Simulation summary

At the r2SCAN meta-GGA level, a (110)-oriented MgScPtAu surface (F4̄3m) (d_slab = 4.6 Å) shows a work function of 3.76 eV.

At the DFT (PBEsol) level, MgTiIrAl (F-43m) shows a calculated widest gap near the Fermi level of 0.894 eV and a calculated gap between filled and empty levels of 0.894 eV.

According to r2SCAN meta-GGA, Cd₆Zn₆S₉Te₂Se (P31m) has a calculated band gap of 1.17 eV.

At the HSE06 hybrid DFT level, CsCaI₃ (R3̄c) shows a lattice constant a of 8.792 Å and a lattice constant c of 21.06 Å.

According to r2SCAN meta-GGA, ZrNb₃V₈ (P3m1) has a lattice constant a of 5.119 Å and a lattice constant c of 8.139 Å.

According to r2SCAN meta-GGA, BaGaBi (P3m1) has a volume of 34.0 Å³ per atom.

According to HSE06 hybrid DFT, a (100)-oriented slab of Pd₄Au₅ (~8 Å thick ({110} of the parent cubic lattice), outermost Au replaced by Zn) has a calculated band gap of 0.00 eV.

According to GW (G0W0@r2SCAN), N substituting for S in Rb2TaSCl5 (I4mm) (1 in 4) (remark: doubtful) has a calculated widest gap near the Fermi level of 2.843 eV.

At the DFT-LDA level, As substituting for S in Ag2CuSnS4 (I-4) (25% As) shows a density of states within about 0.4 eV of the Fermi level of 0.512 states/eV per atom.

According to HISS, a (112̄0)-oriented KInSbH surface (R3m) (d_slab = 9.1 Å) has an electron affinity of 2.63 eV.

At the HSE06 hybrid DFT level, a (110)-oriented Ru₂AlSi surface (P4/mmm) (d_slab = 4.1 Å) shows a work function of 4.71 eV.

At the HISS level, a (001)-oriented Ta₆Mo₅Co surface (Immm) (d_slab = 20.2 Å) shows a work function of 4.92 eV.